{"formula": "tetragonal Mg1 Ti1", "sg": "P4/nmm", "xc": "r²SCAN", "bulk modulus K [GPa]": 64}
{"formula": "orthorhombic Ga1 La3 Se2", "sg": "Immm", "xc": "r²SCAN+rVV10", "bulk modulus K [GPa]": 65}
{"formula": "orthorhombic Nb1 Ru3 Ta2", "sg": "Pmma", "xc": "r²SCAN", "bulk modulus K [GPa]": 262}
{"formula": "monoclinic Bi7 Cu16 Mn1 O32", "sg": "C2", "xc": "r²SCAN+U", "bulk modulus K [GPa]": 140}
{"formula": "orthorhombic Au1 Ca2 N1", "sg": "Cmcm", "xc": "r²SCAN", "bulk modulus K [GPa]": 65}
{"formula": "trigonal Hf5 O36 Sn1 Sr24", "sg": "P-3", "xc": "r²SCAN", "bulk modulus K [GPa]": 97}
{"formula": "tetragonal Be1 Ni2", "sg": "I4/mmm", "xc": "GGA-PBEsol", "bulk modulus K [GPa]": 211}
{"formula": "Ba4FePaO8", "sg": "Cmmm", "xc": "r²SCAN", "bulk modulus K [GPa]": 104}
{"formula": "RbAg5Se3", "sg": "P4/nbm", "xc": "r²SCAN", "bulk modulus K [GPa]": 39}
{"formula": "tetragonal Be1 Ge1 N2", "sg": "I-42d", "xc": "r²SCAN", "bulk modulus K [GPa]": 209}
{"formula": "tetragonal Cr1 Gd1 O4", "sg": "I4_1/amd", "xc": "r²SCAN", "bulk modulus K [GPa]": 131}
{"formula": "half-Heusler LuPtBi", "xc": "r²SCAN", "bulk modulus K [GPa]": 104}
{"formula": "hexagonal Ni1 Te2 Zr6", "sg": "P-62m", "xc": "r²SCAN", "bulk modulus K [GPa]": 121}
{"formula": "orthorhombic B6 Zr5", "sg": "Cmmm", "xc": "r²SCAN", "bulk modulus K [GPa]": 188}
{"formula": "Ba3Al5", "sg": "P63/mmc", "xc": "r²SCAN", "bulk modulus K [GPa]": 36}
{"formula": "Ce2Pd9Sb3", "sg": "Cmcm", "xc": "r²SCAN", "bulk modulus K [GPa]": 127}